compound	symmetry	system	theory	remark	result
monoclinic Zr₃MoHf₂Ta₂C₄N₄	C2/m	-	HSE	doubtful: it includes the strain energy of another functional's geometry	energy of mixing from Zr2HfTaC2N2 and Mo2HfTaC2N2 in the C2/m structure -31.24 meV/atom
monoclinic Y₄Lu₄C₃N	C2/m	-	HSE12s	-	computed band gap 0.00 eV
(010) orthorhombic Mo₃GeSi₅ surface	Imm2	19.3 Å film	r²SCAN	-	work function 4.76 eV
A15 niobium-tin	Pm-3n	vanadium atom occupying a tin lattice site, 1 in 8	r2SCAN+SOC	-	density of states within about 0.4 eV of the Fermi level 1.009 states/eV per atom
orthorhombic Fe₃RuAl₁₂	Amm2	-	r²SCAN	-	onset of strong absorption (10 per μm) 1.067 eV; reflectance at 589 nm 47.34 %; refractive index at 589 nm 4.773; extinction coefficient at 589 nm 1.710; refractive index at 193 nm 1.206; extinction coefficient at 193 nm 2.655
La2Ni2Au	Cmmm	Ba substituting for La, 25% Ba	PBEsol+DMFT	-	largest lasting moment of a d shell in the paramagnet 0.091 μB; largest instantaneous moment of a d shell 0.995 μB
orthorhombic Y₂Sc₅GaN₈	C222	neutral nitrogen vacancy (VN) (next to 1 Ga, 4 Sc and 1 Y), 32-atom cell	HSE	-	computed widest gap near the Fermi level 0.768 eV; computed gap between filled and empty levels 0.000 eV
CuIn5	I4/mcm	(100) surface, 3.5 Å film	WC	doubtful	density of states within about 0.2 eV of the Fermi level 0.390 states/eV per atom
(100) tetragonal BaGa₂Ge₂ surface	I4/mmm	8.9 Å film	HSE12s	doubtful: it includes the strain energy of another functional's geometry	surface energy 0.50 J/m²
In6GaBi2	C2/m	(100) surface, 9.2 Å film	r²SCAN	-	work function 4.05 eV
(11-20) rhombohedral BeHgS₂ surface	R3m	3.7 Å film	r²SCAN	-	ionization potential 6.52 eV
monoclinic Cu₂Al₂S₃Te	C2	arsenic atom occupying a tellurium lattice site (AsTe), 1 in 4	LDA	doubtful	net spin moment of the cell 0.317 μB; largest spin moment on one atom 0.108 μB
gamma′-TaCo₃	-	calcium atom occupying a tantalum lattice site (CaTa), 1 in 8	r2SCAN+rVV10	-	density of states within about 0.4 eV of the Fermi level 0.923 states/eV per atom
NiBiAsO5	P-1	-	TASK	-	largest spin moment on one atom 1.729 μB
KLaTi2O6	P4/mmm	N substituting for O (site 3 of 3), 8.33% N	GGA-PBEsol	-	lattice constant a 3.890 Å; lattice constant c 7.877 Å; mean distance from the doped site to its 2 nearest neighbours 1.940 Å; change in volume per atom 1.093 %
tetragonal GeSc₂Te₄	I-4m2	-	LDA	-	volume 27.3 Å³ per atom
monoclinic HfSn₃S₇Se	Cm	-	BEEF-vdW	-	computed widest gap near the Fermi level 0.210 eV; computed gap between filled and empty levels 0.210 eV
(110) tetragonal nickel monoboride surface	I4₁/amd	4.1 Å film	HSE	-	density of states within about 0.2 eV of the Fermi level 0.217 states/eV per atom
orthorhombic Ca₂Bi₂O₇	Imma	titanium atom occupying a bismuth lattice site (TiBi) (site 2 of 2), 1 in 8	r²SCAN	-	substitution energy -5.75 eV
Ba4AgIn	P4/mmm	-	HSE	doubtful: it includes the strain energy of another functional's geometry	energy of formation -0.24 eV per atom
(010) orthorhombic CdHg₂STe₂ surface	Cmc2₁	7.7 Å film	GGA-PBEsol	-	surface energy 0.20 J/m²
K2VCl3F	Immm	-	HSE	not the ground state	computed band gap 3.16 eV
tetragonal Sc₄Mn₄PbSi₃	I4mm	-	HSE	-	computed band gap 0.00 eV
rhombohedral Co₃Cu₃Te₈	R-3m	neutral copper on the tellurium site (CuTe) (next to 2 Co and 2 Cu), 28-atom cell	r²SCAN	-	mean outward shift of the defect site's first shell of neighbours -0.013 Å; largest shift of a host atom 0.105 Å
(10-10) hexagonal La₃CSb surface	P6₃/mmc	18.1 Å film	rev-vdW-DF2	-	density of states within about 0.2 eV of the Fermi level 1.101 states/eV per atom
trigonal Ti₃Fe₈Pt	P3m1	neutral titanium vacancy (VTi) (next to 12 Fe, 3 Pt and 1 Ti), 36-atom cell	r2SCAN+rVV10	doubtful	density of states within about 0.4 eV of the Fermi level 0.682 states/eV per atom; spin polarisation near the Fermi level -36.28 %; net spin moment of the cell 49.98 μB; largest spin moment on one atom 2.720 μB
CoAg3Al4	C222	-	TASK	-	density of states within about 0.4 eV of the Fermi level 0.341 states/eV per atom
BaCaSn	-	(001)-oriented film, about 10 Å thick	MVS	-	ionization potential 2.46 eV
monoclinic AgSn₄	C2/m	neutral silver vacancy (VAg), 30-atom cell	HSE	-	density of states within about 0.4 eV of the Fermi level 0.391 states/eV per atom
(11-20) rhombohedral RbWCl₆ surface	R-3m	14.2 Å film	GGA-PBEsol	-	density of states within about 0.2 eV of the Fermi level 1.375 states/eV per atom
monoclinic Ca₈Mg₂Rh	C2/m	-	r2SCAN+SOC	-	density of states within about 0.4 eV of the Fermi level 0.871 states/eV per atom
cubic Sr₃SbBr₃	Pm-3m	tin atom occupying an antimony lattice site (SnSb), 1 in 4	GGA-PBEsol	doubtful: the moment doesn't fit the electron count, so bands are partly filled on this k-mesh	computed widest gap near the Fermi level 0.979 eV; computed gap between filled and empty levels 0.000 eV